Computed values

W<sub>4</sub>Pt<sub>5</sub>Cu (space group #123); EAM (force field); G<sub>Hill</sub>: 31.92 GPa; Young's modulus (Voigt–Reuss–Hill average): 90.29 GPa; C<sub>11</sub>: 265.3 GPa; C<sub>12</sub>: 98.91 GPa; C<sub>13</sub>: 159.2 GPa; C<sub>33</sub>: 217.9 GPa
SnPtS<sub>2</sub>Se<sub>2</sub> (space group #8); PET-MAD-S 1.6+D3(BJ) (machine-learned potential); G<sub>Hill</sub>: 23.98 GPa; Young's modulus (Voigt–Reuss–Hill average): 60.44 GPa; Poisson's ratio (Voigt–Reuss–Hill average): 0.260
CaSiO<sub>3</sub> (space group #63); MACE-MPA-0 (machine-learned potential); G<sub>Hill</sub>: 132.0 GPa; Young's modulus (Voigt–Reuss–Hill average): 320.5 GPa; Poisson's ratio (Voigt–Reuss–Hill average): 0.214; polycrystalline longitudinal sound velocity: 9.542 km/s; polycrystalline shear wave velocity: 5.755 km/s; Debye temperature derived from elastic moduli: 888.9 K [expt.: CaSiO3 (wollastonite, P-1): longitudinal speed of sound 7.48 km/s, transverse speed of sound 4.26 km/s, Debye temperature 594 K (from elastic constants)]
SrZnC<sub>2</sub>O<sub>6</sub> (space group #148); MACE-MPA-0 (machine-learned potential); G<sub>Hill</sub>: 28.63 GPa; Young's modulus (Voigt–Reuss–Hill average): 77.04 GPa; C<sub>11</sub>: 155.7 GPa; C<sub>12</sub>: 75.91 GPa; C<sub>13</sub>: 54.78 GPa; C<sub>33</sub>: 95.94 GPa
Fe<sub>2</sub>MnGeN (space group #140); r²SCAN (remark: not the ground state; doubtful); G<sub>Hill</sub>: 27.07 GPa; Young's modulus (Voigt–Reuss–Hill average): 76.73 GPa; C<sub>11</sub>: 250.7 GPa; C<sub>12</sub>: 129.1 GPa; C<sub>13</sub>: 99.10 GPa; C<sub>33</sub>: 238.9 GPa
Co<sub>7</sub>Ag<sub>3</sub> (space group #38); PET-OMat-S (machine-learned potential); G<sub>Hill</sub>: 35.79 GPa; Young's modulus (Voigt–Reuss–Hill average): 97.96 GPa; Poisson's ratio (Voigt–Reuss–Hill average): 0.368; polycrystalline longitudinal sound velocity: 4.310 km/s; polycrystalline shear wave velocity: 1.967 km/s; Debye temperature derived from elastic moduli: 279.2 K
SrCaPd<sub>2</sub>Ag<sub>2</sub> (space group #44); PET-OMat-S (machine-learned potential); G<sub>Hill</sub>: 25.04 GPa; Young's modulus (Voigt–Reuss–Hill average): 66.84 GPa; alloy formation enthalpy from the Imma parent compounds CaPdAg and SrPdAg: 4.899 meV/atom; Poisson's ratio (Voigt–Reuss–Hill average): 0.335; polycrystalline longitudinal sound velocity: 3.760 km/s; polycrystalline shear wave velocity: 1.875 km/s
TaNbPd<sub>12</sub>Zn<sub>2</sub> (space group #139); PET-MAD-S 1.6 (machine-learned potential); G<sub>Hill</sub>: 74.26 GPa; Young's modulus (Voigt–Reuss–Hill average): 192.6 GPa; highest Gamma-point phonon wavenumber of the calculated cell: 233.9 1/cm; alloy formation enthalpy from the P4/mmm parent compounds TaPd<sub>6</sub>Zn and NbPd<sub>6</sub>Zn: 1.902 meV/atom; Poisson's ratio (Voigt–Reuss–Hill average): 0.297; polycrystalline longitudinal sound velocity: 4.687 km/s
IrRu<sub>3</sub>Cu<sub>2</sub> (space group #164); MACE-MPA-0 (machine-learned potential); G<sub>Hill</sub>: 118.1 GPa; Young's modulus (Voigt–Reuss–Hill average): 304.3 GPa; C<sub>11</sub>: 464.2 GPa; C<sub>12</sub>: 161.3 GPa; C<sub>13</sub>: 133.9 GPa; C<sub>33</sub>: 381.1 GPa
Ba3SrO3 (space group R3m); MACE-MPA-0 (machine-learned potential); G<sub>Hill</sub>: 10.75 GPa; Young's modulus (Voigt–Reuss–Hill average): 28.20 GPa; highest Gamma-point phonon wavenumber of the calculated cell: 326.1 1/cm; alloy formation enthalpy from the P-43m parent compounds Ba<sub>4</sub>O<sub>3</sub> and Sr<sub>4</sub>O<sub>3</sub>: 1.484 meV/atom; Poisson's ratio (Voigt–Reuss–Hill average): 0.312; polycrystalline longitudinal sound velocity: 3.085 km/s
MgAg<sub>2</sub>I<sub>4</sub> (space group #121); HSE06; G<sub>Hill</sub>: 5.02 GPa; Young's modulus (Voigt–Reuss–Hill average): 13.06 GPa; C<sub>11</sub>: 14.47 GPa; C<sub>12</sub>: 7.82 GPa; C<sub>13</sub>: 9.67 GPa; C<sub>33</sub>: 15.73 GPa
Au<sub>2</sub>Ag<sub>3</sub> (space group #12); MACE-MPA-0 (machine-learned potential); G<sub>Hill</sub>: 26.55 GPa; Young's modulus (Voigt–Reuss–Hill average): 73.05 GPa; Poisson's ratio (Voigt–Reuss–Hill average): 0.376; polycrystalline longitudinal sound velocity: 3.171 km/s; polycrystalline shear wave velocity: 1.416 km/s; Debye temperature derived from elastic moduli: 181.5 K